Simulation summary

We ran HSE06 on the (001) surface of RhAs2 (rhodium diarsenide) [P21/c] (11.2 Å slab) (remark: doubtful) and found that its workfunction is 4.9 eV.
When a (100)-oriented CrB-type ScGa surface (7.9 Å slab) is calculated with r²SCAN, the surface energy per unit area is 1.6 J m⁻².
When IrRh3Co4Al8 [P4/mmm] is calculated with BEEF-vdW, the volume is 13 Å3/atom.
We ran HSE06 on the (11-20) surface of BiGaTeO6 [P312] (10.4 Å film) and found that its mean NN distance is 1.926 angstrom, its z_max − z_min of the slab's atomic positions is 9.635 angstrom and its smallest interatomic separation is 1.821 angstrom.
When the (10-10) surface of rhombohedral Ni3Se2 [R32] (8.6 Å film) is calculated with HSE06, the workfunction is 5.1 eV.
We ran HSE06 on a slab cut parallel to the (100) plane of HfNbPd (thickness ≈ 8 Å, indices referred to the ordered cell, Ni substituted for the outermost Pd) and found that its density of electronic states g(E) within roughly 0.2 eV on either side of the Fermi level is 0.677 states/eV per atom.
When a neutral Cu vacancy (site 4 of 5) in Au3Cu5Sn8 [P3m1] (48-atom cell) is calculated with HISS, the density of electronic states g(E) within roughly 0.4 eV on either side of the Fermi level is 0.288 states/eV per atom.
When TiVCrMn [F-43m] is calculated with GGA-PBEsol, the ΔHf is -0.1 eV atom⁻¹.